Calculated properties

r2SCAN meta-GGA gives a neutral strontium-site vacancy (site 2 of 2) in Sr4TiCoO8 in Cmmm (28-site supercell) a mean outward displacement of first-shell atoms from the defect site of 0.096 Å and a maximum host-atom displacement Δr_max of 0.212 Å.
r2SCAN meta-GGA gives neutral antisite lead on the tellurium sublattice (site 2 of 3) in Pb7SeTe6 in I4/mmm (28-site supercell) a mean outward displacement of first-shell atoms from the defect site of 0.017 Å and a maximum host-atom displacement Δr_max of 0.227 Å.
r2SCAN meta-GGA predicts that neutral antisite indium on the iridium sublattice in Mg2IrInO6 in R3 (40-site supercell) (remark: not the ground state) has a mean outward displacement of first-shell atoms from the defect site of 0.157 Å and a maximum host-atom displacement Δr_max of 0.238 Å.
r2SCAN meta-GGA gives a neutral aluminum-site vacancy (next to 4 P) in Ga3Al3P4As2 in Cm (36-site supercell) a mean outward displacement of first-shell atoms from the defect site of 0.014 Å and a maximum host-atom displacement Δr_max of 0.112 Å.
DFT (PBEsol) gives a neutral nickel-site vacancy (6-fold site) in LaNi4Au in P-6m2 (36-site supercell) a mean outward displacement of first-shell atoms from the defect site of -0.001 Å and a maximum host-atom displacement Δr_max of 0.134 Å.
r2SCAN meta-GGA gives a neutral nickel-site vacancy (site 2 of 3) in Sr2Ni4SnSb3 in P-4m2 (30-site supercell) a mean outward displacement of first-shell atoms from the defect site of 0.052 Å and a maximum host-atom displacement Δr_max of 0.116 Å.
r2SCAN meta-GGA predicts that a neutral La vacancy in La2Ir4GaAs3 in P-4m2 (30-atom cell) has a mean outward displacement of first-shell atoms from the defect site of -0.022 Å and a maximum host-atom displacement Δr_max of 0.105 Å.
DFT (PBEsol) gives a neutral Cr vacancy in Mo2Cr3Fe in R-3m (24-atom cell) a mean outward displacement of first-shell atoms from the defect site of -0.166 Å and a maximum host-atom displacement Δr_max of 0.201 Å.
r2SCAN meta-GGA gives neutral antisite platinum on the nickel sublattice in CoPtNiSi3 in R3m (24-site supercell) a mean outward displacement of first-shell atoms from the defect site of 0.114 Å and a maximum host-atom displacement Δr_max of 0.145 Å.
r2SCAN meta-GGA predicts that a neutral palladium-site vacancy (next to 10 Au and 2 Pd) in Pd3Au7 in C2/m (30-site supercell) has a mean outward displacement of first-shell atoms from the defect site of -0.032 Å and a maximum host-atom displacement Δr_max of 0.053 Å.
r2SCAN meta-GGA predicts that neutral antisite gold on the scandium sublattice in ScVAu4 in P4/mmm (24-site supercell) has a mean outward displacement of first-shell atoms from the defect site of 0.024 Å and a maximum host-atom displacement Δr_max of 0.025 Å.
r2SCAN meta-GGA gives a neutral O vacancy in Sr5Cu2O8 in I4/mmm (45-atom cell) a mean outward displacement of first-shell atoms from the defect site of 0.136 Å and a maximum host-atom displacement Δr_max of 0.196 Å.
r2SCAN meta-GGA gives a neutral aluminum-site vacancy (site 4 of 4) in FeAl5 in P21/m (36-site supercell) a mean outward displacement of first-shell atoms from the defect site of -0.046 Å and a maximum host-atom displacement Δr_max of 0.226 Å.
HSE06 hybrid DFT predicts that a neutral silicon-site vacancy in Mg2SnSiN4 in P2221 (32-site supercell) has a mean outward displacement of first-shell atoms from the defect site of 0.403 Å and a maximum host-atom displacement Δr_max of 0.413 Å.
DFT (PBEsol) gives neutral antisite aluminum on the uranium sublattice in UAu2Al2 in Cmme (30-site supercell) (remark: not the ground state) a mean outward displacement of first-shell atoms from the defect site of 0.012 Å and a maximum host-atom displacement Δr_max of 0.067 Å.
r2SCAN meta-GGA predicts that a neutral cobalt-site vacancy in Zr2CoZn in P4/mmm (32-site supercell) has a mean outward displacement of first-shell atoms from the defect site of -0.041 Å and a maximum host-atom displacement Δr_max of 0.052 Å.
HSE06 hybrid DFT gives a neutral tin-site vacancy (site 3 of 3) in HfSn3O8 in Cm (36-site supercell) a mean outward displacement of first-shell atoms from the defect site of 0.162 Å and a maximum host-atom displacement Δr_max of 0.211 Å.
r2SCAN meta-GGA predicts that a neutral Cd vacancy (site 2 of 3) in CdS in R3m (24-atom cell) has a mean outward displacement of first-shell atoms from the defect site of 0.011 Å and a maximum host-atom displacement Δr_max of 0.113 Å.
r2SCAN meta-GGA predicts that a neutral niobium-site vacancy (site 1 of 2) in NbC (niobium(IV) carbide) in P63/mmc (48-site supercell) has a mean outward displacement of first-shell atoms from the defect site of 0.036 Å and a maximum host-atom displacement Δr_max of 0.081 Å.
r2SCAN meta-GGA gives a neutral N vacancy in NaBa3N in P63/mmc (30-atom cell) a mean outward displacement of first-shell atoms from the defect site of 0.244 Å and a maximum host-atom displacement Δr_max of 0.252 Å.
r2SCAN meta-GGA gives a neutral scandium-site vacancy in Sc2Pt9Zn in P4/mmm (24-site supercell) a mean outward displacement of first-shell atoms from the defect site of -0.046 Å and a maximum host-atom displacement Δr_max of 0.115 Å.
r2SCAN meta-GGA gives a neutral oxygen-site vacancy (site 2 of 4) in ordered Mg0.125Zn0.875O in C2 (32-site supercell) a mean outward displacement of first-shell atoms from the defect site of -0.213 Å and a maximum host-atom displacement Δr_max of 0.230 Å.
r2SCAN meta-GGA gives a neutral S vacancy in Hg6S2Se3Te in P-4m2 (24-atom cell) a mean outward displacement of first-shell atoms from the defect site of -0.028 Å and a maximum host-atom displacement Δr_max of 1.107 Å.
r2SCAN meta-GGA gives neutral antisite silver on the calcium sublattice in SrCaAgBi in F-43m (32-site supercell) a mean outward displacement of first-shell atoms from the defect site of -0.047 Å and a maximum host-atom displacement Δr_max of 0.078 Å.
r2SCAN meta-GGA predicts that a neutral fluorine-site vacancy (site 1 of 2) in Sr6N2OF3 in C2/m (36-site supercell) has a mean outward displacement of first-shell atoms from the defect site of 0.009 Å and a maximum host-atom displacement Δr_max of 0.173 Å.
r2SCAN meta-GGA predicts that a neutral titanium-site vacancy (site 2 of 3) in TiCu2Al in P4mm (48-site supercell) has a mean outward displacement of first-shell atoms from the defect site of -0.078 Å and a maximum host-atom displacement Δr_max of 0.244 Å.
r2SCAN meta-GGA gives neutral antisite niobium on the scandium sublattice in Sc3NbO in Pm-3m (40-site supercell) a mean outward displacement of first-shell atoms from the defect site of 0.052 Å and a maximum host-atom displacement Δr_max of 0.176 Å.
r2SCAN meta-GGA predicts that a neutral silicon-site vacancy (site 4 of 4) in ordered Ge0.75Si0.25 in Pm (64-site supercell) has a mean outward displacement of first-shell atoms from the defect site of -0.273 Å and a maximum host-atom displacement Δr_max of 0.391 Å.
r2SCAN meta-GGA predicts that a neutral silicon-site vacancy (site 3 of 3) in Co2Ni2Si3Ge5 in Cm (36-site supercell) has a mean outward displacement of first-shell atoms from the defect site of 0.043 Å and a maximum host-atom displacement Δr_max of 0.630 Å.
r2SCAN meta-GGA gives a neutral palladium-site vacancy in Sc4PdNi2Cu in R-3m (32-site supercell) a mean outward displacement of first-shell atoms from the defect site of -0.075 Å and a maximum host-atom displacement Δr_max of 0.078 Å.
r2SCAN meta-GGA gives neutral antisite niobium on the palladium sublattice (site 5 of 5) in NbPd14Ag in P4/mmm (32-site supercell) a mean outward displacement of first-shell atoms from the defect site of -0.019 Å and a maximum host-atom displacement Δr_max of 0.191 Å.
DFT (PBEsol) predicts that a neutral oxygen-site vacancy (next to 1 Li and 1 Ru) in LiBa4Ru3O12 in Im-3m (40-site supercell) (remark: not the ground state; doubtful) has a mean outward displacement of first-shell atoms from the defect site of 0.132 Å and a maximum host-atom displacement Δr_max of 0.142 Å.